compound & symmetry & system & method & result \\
\hline
Ca$_5$As$_3$H & P6$_3$/mcm & (0001) in-plane biaxial strain of +2%, no out-of-plane cell relaxation & DFT (PBEsol) & hole eff. mass (directional harmonic avg.) 0.191 mₑ; strain-induced change in total energy 8.121 meV per atom; ⟨σ$_∥$⟩ (tension positive) 2.898 GPa \\
Zr$_3$Si$_3$N$_8$ & R3 & biaxial ε$_∥$ = +1.2%, (0001) plane & r2SCAN meta-GGA & out-of-plane strain ε$_⊥$ for the (0001) orientation -0.642 % \\
LiMg6GaO8 & P4/mmm & +1% uniaxial strain along [110] & DFT (PBE) & calculated minimum vertical band gap 2.824 eV \\
NbOCl$_3$ & P4$_2$/mnm & external pressure of 3 GPa & DFT-LDA & hole eff. mass (directional harmonic avg.) 1.081 mₑ \\